Computed values

r²SCAN-D4//ωB97X-D3(BJ) run on the gas-phase ion-pair formation e⁻ + MoCl5(SMe) → MoCl5⁻ + SMe⁺ + e⁻ (remark: not checked against measurements) finished: thermochemical threshold energy at 0 K = 6.03 eV
r2SCAN meta-GGA run on Al occupying an interfacial Si site in the coincidence-matched Si-terminated CoSi2(111)/Ru(0001) heterostructure, replacing one Si atom 1.0 Å from the interface, one solute per 0.86 nm², 7:13 commensurate surface cells, twist angle 5.2°, in-plane strains of 2% and 2% in Ru (remark: not checked against measurements; an idealized interface, with no sites tried inside the Ru) finished: segregation energy from a substitutional site in bulk CoSi2 (negative if bound) = 0.27 eV
r²SCAN+rVV10 run on clean TiN (100) facet, reaction Ru(chd)(CO)3 → C9H7O3Ru* + H* (by C-H scission, on the surface's metal atoms; Ru(chd)(CO)3 = tricarbonyl(1,3-cyclohexadiene)ruthenium) at a full inhibitor layer of pyridine (bound by pyridine → C5H4N* + ½ H2; 4.5 per nm²), slab cell with a surface area of 1.78 nm² (remark: not checked against measurements; from a constrained structure, not a true saddle; its electronic state is in doubt) finished: activation barrier (from the adsorbed state) = 3.65 eV
r2SCAN meta-GGA run on F-43m phase of InP with Si-for-In substitution at 6.25% of the In positions (doping level 1.2×10²¹ cm⁻³), periodic impurity array (q = 0), undoped r2SCAN+rVV10 latt. params., w/o SOC (remark: not checked against measurements) finished: shift of the valence band edge on doping (aligned at the host's cores) = -0.118 eV, spectral weight kept by the valence band edge = 93 %, share of the valence band edge on Si = 0.6 %, shift of the conduction band edge on doping (aligned at the host's cores) = -0.205 eV, spectral weight kept by the conduction band edge = 94 %, share of the conduction band edge on Si = 3.6 %
PBEsol on r²SCAN+rVV10 geometries run on freestanding (001)-oriented tetragonal HfO2 (P42/nmc) thin film with a thickness of 2 cation layers, indexing cell 3.6 Å × 3.6 Å × 5.2 Å, H2O uptake of 2 per 25 Å² per side (remark: not checked against measurements; the film left that phase as it relaxed, and what it became depends on the search) finished: excess energy per surface area (mean of both faces, relative to the crystal and free H2O at 0 K) = -0.285 J/m², energy relative to the bulk monoclinic (P21/c) phase and free H2O at 0 K = -90.9 meV per cation
HSE06-D3(BJ)//r²SCAN+rVV10 run on H-terminated Al0.25Ga0.75N(0001) apart from the reaction site, reaction NH2* + H* → NH3(g) (recombinative desorption) at two neighbouring top atoms (Ga-NH2 and Ga-H), fractional H surface coverage 0.75, slab supercell with 1.04 nm² surface area per side (remark: not checked against measurements; one random arrangement of the alloy; the surface rearranged as it relaxed) finished: reaction energy (to the separated products) = 2.99 eV, reaction energy (to the adsorbed products, before desorption) = 1.11 eV, desorption energy of the gaseous product = 1.89 eV
RPBE run on chlorine at the Σ9 (114)[1-10] symmetric tilt grain boundary in bcc molybdenum, one solute per 0.84 nm² of boundary area (remark: the same calculation in r2SCAN missed its lab check) finished: segregation energy from a substitutional site in bulk Mo (negative if bound) (most stable site) = -2.23 eV
harmonic transition-state theory on r²SCAN+rVV10//rev-vdW-DF2 run on reaction Rh(acac)(cod)* → Rh(CH3C(O)CHC(CH2)O)(cod)* + H* on Rh(111) precovered with 0.6 acac per nm², 1.57 nm² cell, acac: acetylacetonate, cod: 1,5-cyclooctadiene (remark: the same calculation in rev-vdW-DF2 missed its lab check on clean surfaces' barriers; the slab's lower magnetic state isn't used; may be too fast, as any rise to the separated fragments isn't counted) finished: log10 of the forward rate constant in s⁻¹ (200 °C) = 10.1, log10 of the forward rate constant in s⁻¹ (300 °C) = 10.6, log10 of the forward rate constant in s⁻¹ (400 °C) = 10.9
ωB97X-D3(BJ) run on gaseous Ti(NH2)4, name: tetraamidotitanium finished: Ti-N distance (center to ligand) = 1.894 Å, smallest N-Ti-N angle = 108 degrees, largest N-Ti-N angle = 110 degrees
LAK ΔSCF on r²SCAN geometries run on glassy Ga2O3, Ga atom (with a share of the trapped electrons; neighbours O at 1.91, 1.93 and 1.95 Å; nearest metal Ga at 2.45 Å; 1.14 Å from the defect) at an O vacancy holding one H (charge -1; as H on metal; the missing O was bonded to 3 Ga; nearest metals Ga at 1.1 Å, Ga at 1.6 Å, Ga at 2.5 Å, Ga at 3.1 Å and Ga at 3.4 Å) (remark: not checked against measurements; a learned potential made the glass; metals trap two of the electrons, and in HSE06 such forms are almost never as stable as charge +1; without the cell's charged background, about 0.2 eV higher per unit of positive charge) finished: core-level Ga 2p binding-energy shift (relative to its element's mean in the defect-free film) = -0.08 eV
HSE06 hybrid DFT run on F on the Se sublattice in 2D Janus MoSSe (2H, free-standing monolayer) (remark: such sites, shapes and spins missed their lab check) finished: distance from the F atom to its nearest neighbour, Mo (charge -1) = 2.07 Å, Bader charge of the F atom (charge -1) = -0.77 e
r2SCAN meta-GGA run on glassy InGaZnO4, Zn atom (bonded to 4 O; 3.61 Å from the defect) at an O vacancy (charge 0; the missing O was bonded to 3 In and 1 Zn; nearest metals In at 1.3 Å, In at 2.1 Å, Zn at 2.2 Å, In at 2.9 Å and Ga at 3.0 Å) (remark: not checked against measurements; a learned potential made the glass; with the core hole its sign may differ) finished: initial-state Zn 1s binding-energy shift (relative to its element's mean in the defect-free film) = 0.61 eV, initial-state Zn 1s binding-energy shift (relative to the same atom without the defect) = 0.22 eV
PBEsol ΔSCF on r²SCAN+rVV10 geometries run on bare zinc-blende ZnS(110), surface Zn atom (bonded to 3 S; 0.5 Å below the surface's top heavy atom; one of 6 alike) (remark: its lab check passed, but had no case like this) finished: core-level Zn 2p3/2 binding-energy shift (relative to the substrate's own line) = 0.34 eV
r²SCAN+rVV10 on rev-vdW-DF2 geometries run on bare Au(111) surface, ordered monolayer of the phosphonic acid C4H11O3P (R-PO(OH)2 → RPO3H* + ½ H2, R = butyl) (remark: this kind of calculation missed its lab check; without the herringbone reconstruction) finished: packing density with the lowest energy per molecule (out of 3.43, 3.92 and 4.58) = 4.58 molecules/nm²
PBE0-D3(BJ)//ωB97X-D3(BJ) run on gas-phase dissociative ionization e⁻ + ZrMe → Zr + CH3⁺ + 2 e⁻ (remark: not checked against measurements; a ground state's spin is unsure; an atom's spin-orbit lowering may be too small) finished: thermochemical threshold energy at 0 K = 12.74 eV
PBE0-D3(BJ) run on gas-phase reaction Ru(EtCp)2 + NH3 → Ru(EtCp)(NH2) + EtCpH (remark: not checked against measurements) finished: reaction enthalpy at 298 K = 294.6 kJ/mol, reaction entropy at 298 K and 1 bar = 66 J/(mol K)
r²SCAN+rVV10 run on one Ni atom on free-standing monolayer 1H-MoS2 with two S vacancies, one in each face and as close as they can be, where it lands, in a periodic sheet of 79 atoms finished: highest filled level relative to the vacuum (on the atom's side) = -5.86 eV, lowest empty level relative to the vacuum (on the atom's side) = -4.65 eV
HSE06 (partly with r²SCAN force constants) + T-matrix and Boltzmann transport run on 4H-silicon carbide [P63mc, #186], Se_{C}, 4H, hex. C site, net charge +2, 1E+20 defects/cc, excl. free-carrier scattering (remark: the same calculation in r2SCAN missed its lab check on dopants that give free carriers; the defect's scattering is probably a little low) finished: mean phonon-defect scattering rate from the force-constant change alone (2 THz) = 0.056 ns⁻¹, mean phonon-defect scattering rate from the force-constant change alone (3 THz) = 0.30 ns⁻¹, mean phonon-defect scattering rate from the force-constant change alone (4 THz) = 1.0 ns⁻¹, mean phonon-defect scattering rate from the force-constant change alone (6 THz) = 8.4 ns⁻¹, mean phonon-defect scattering rate from the force-constant change alone (8 THz) = 100 ns⁻¹, mean phonon-defect scattering rate from the force-constant change alone (12 THz) = 65 ns⁻¹
PBE0-D3(BJ)//ωB97X-D3(BJ) run on gaseous TaCl5, name: tantalum pentachloride (remark: not checked against measurements) finished: vertical ionization energy = 10.91 eV, adiabatic ionization energy = 10.12 eV, vertical electron affinity = 2.28 eV, adiabatic electron affinity = 2.50 eV, anion vertical detachment energy = 2.78 eV
DFT (PBEsol) run on bare Ru(0001), band of the antisymmetric Ru-S stretch of S bonded to C and three Ru (one mode per cell) at the reacting site after the step EtSH → SEt* + H* (EtSH dissociates at a bond to H), 1.0 nm² cell (remark: not checked against measurements; the product may have lower forms) finished: infrared intensity (per cell, field normal to the surface) = 0.0 km/mol
rev-vdW-DF2 run on TS for O penetration into the Al/Ni-terminated NiAl(110) surface, the most weakly bound atom of an adsorbed layer of 10.0 O atoms/nm² (7 per cell), with the others left on the surface, between its most stable site up to 2.15 Å deep and that 2.15 to 4.3 Å deep finished: height of O above the clean surface's top atoms = -1.88 Å, distance from O to the nearest Al = 1.92 Å, distance from O to the nearest Ni = 1.94 Å, distance from O to the nearest other O of the layer = 3.21 Å, Bader charge of O = -1.59 e
LC-ωPBE-D3(BJ)/SMD//B3LYP-D4 with no outer waters and a literature proton hydration energy run on formation of [Ta(HCO3)(OH)4(H2O)] from [TaO(OH)3(H2O)2], HCO3⁻ and H⁺ in aqueous solution with release of H2O, ligand, in any protonation state: carbonate (remark: not checked against measurements, and ωB97M-V/SMD's mean absolute error on binding constants is 8.1 log units) finished: log10 of the equilibrium constant at 25 °C = 9.8
rev-vdW-DF2 run on a vacancy of W beside a vacancy of Se in free-standing monolayer 2H-WSe2 (remark: such values missed their lab check) finished: transition level above valence band (-1/-2) = 1.71 eV, transition level below conduction band (-1/-2) = -0.11 eV, transition level relative to the vacuum level (-1/-2) = -3.60 eV
HSE06 on r²SCAN geometries run on amorphous In-Ga oxide (In:Ga = 1:1), Ga atom (neighbours O at 1.83, 1.84 and 1.92 Å; nearest metal Ga at 3.22 Å; 1.9 Å from the defect) with the most spin in its sphere at an O vacancy (charge +1; the missing O was bonded to 3 Ga; nearest metals Ga at 1.9 Å, Ga at 2.2 Å, Ga at 2.2 Å, Ga at 3.3 Å and In at 3.3 Å) (remark: a learned potential made the glass; it may ionize in a larger cell; this form is never the stable one in HSE06) finished: net s spin on the atom (in its PAW sphere) = 0.099 electrons, net p spin on the atom (in its PAW sphere) = 0.086 electrons, net d spin on the atom (in its PAW sphere) = 0.010 electrons